DFT results

With r2SCAN, we obtain for chalcopyrite zinc silicon diphosphide a mean Bader effective charge QB of Zn of 0.67 e, a mean Bader effective charge QB of Si of 2.13 e and a mean Bader effective charge QB of P of -1.40 e. Calculations on orthorhombic LaCoRu [Imma, #74] with r2SCAN yield a worst-axis ρ0λ of 22.7 ×10⁻¹⁶ Ω m² and a spin polarization P of the electric current of -23 %. With r2SCAN, we obtain for orthorhombic Sc3Pd4Si4 [Immm, #71] a cell volume per atom of 16 A^3/atom. With r²SCAN+rVV10, we obtain for tetragonal indium antimony telluride (In3SbTe2) [I4/mmm, #139] an occupied Sb 5p band center relative to the Fermi level of -2.74 eV, a 5s-projected electron count per Te site in the occupied bands of 1.7, an occupied Te 5s band center relative to the Fermi level of -11.61 eV, a 5p-projected electron count per Te site in the occupied bands of 4.3 and an occupied Te 5p band center relative to the Fermi level of -3.26 eV.